Calculated properties

When gaseous OsI4⁺ (doublet, cation of: osmium tetraiodide) is calculated with PBE0-D3(BJ)//ωB97X-D3(BJ) (remark: the ion may have a lower form), the electronic energy of the S = 3/2 state relative to the S = 1/2 state is 0.20 eV.